Crystal	Space group	Case	Theory	Result
Mo6RhAg	Pm-3	-	PBEsol	volume 15.2 Å³ per atom
Cs2NaAlBr6	Fm-3m	-	r2SCAN+D3(BJ)	energy of formation -1.91 eV per atom
ordered Sn0.25Si0.25Ge0.5	P-4m2	(001) biaxial strain, ε = -0.75%	SCAN	volume 24.5 Å³ per atom
ordered Ba0.8Ca0.2Se	R-3m	-	HSE06	energy of formation -2.25 eV per atom
stannous chloride	C2/m	(100) biaxial strain, ε = +1.2%	LDA	lowest optical phonon at the zone centre (negative if imaginary) 37.23 cm⁻¹
CaCdZn3Se5	Imm2	-	optPBE-vdW	volume 27.3 Å³ per atom
IrCu	P4/nmm	-	PBEsol	bulk modulus 245 GPa
ordered In0.75Al0.25As0.25Sb0.75	P3m1	constrained to the Ga3AlAsSb3 lattice	r2SCAN+SOC	density of states within about 0.2 eV of the Fermi level 0.012 states/eV per atom